DFT results

HfZrSi4C6 (space group Cm), +2% biaxial strain in the (001) plane
functional: WC
computed band gap: 0.4 eV

Na3SeO4F (space group I4/mcm)
functional: LAK
me*: 0.56 m₀

VSn3Se8 (space group P-3m1)
functional: v2-sregTM
DOS near EF (about ±0.4 eV): 0.519 states/eV per atom
spin polarisation near the Fermi level: 41.69 %
highest spin magnetic moment among all atomic sites: 1.335 Bohr magnetons

InGa3P4 (space group P3m1), -3% biaxial strain in the (10-10) plane
functional: r2SCAN+rVV10
volume per atom: 20 Å³/atom

Sc3CoCu2Al3 (space group P-62m, hexagonal)
functional: vdW-DF
computed band gap: 0.0 eV

Cu4InAl (space group C2/m, monoclinic)
functional: PBEsol
θD^el: 339.2 K

Mn2HfWO8 (space group Cmmm)
functional: HSE06
net magnetic moment μ: 0.7 μ_B/atom

MgGeP2 (space group I-42d, tetragonal)
functional: PET-OMat-S (machine-learned potential)
volume per atom: 23 Å³/atom